amorphous In-Ga-Zn-O (In:Ga:Zn = 5:1:3), H atom (neighbours Ga at 1.65 Å (which has 3 O), Zn at 1.74 Å (3 O); nearest O at 2.56 and 2.68 Å) at an O vacancy holding one H (charge +1; as H on metal; the missing O was bonded to 1 In, 1 Ga and 1 Zn; nearest metals Ga at 1.7 Å, Zn at 1.8 Å, In at 2.3 Å, Zn at 3.4 Å and In at 3.5 Å)
functional: LAK on r²SCAN geometries
remark: such values missed their lab check, which had only other elements; a learned potential made the glass
²H C_Q: 0.072 MHz
quadrupolar asymmetry: 0.47

short-circuited TiN(111)/Hf0.5Zr0.5O2(001)/TiN(111) capacitor with a polar Pca2_1 film and Ti-terminated electrodes, 8 cation planes thick, ordered alloy, rock-salt TiN strained to fit the film, single domain, polarization counted from cubic fluorite, with Ga in place of all the outermost cations and 1/2 O removed for each outermost cation at its top interface, polarized toward the top interface
functional: r²SCAN+rVV10
remark: not checked against measurements; an interface reacted; the reference film became distorted at an interface
top-contact Schottky barrier for electrons minus that of the stoichiometric contact: 1.21 eV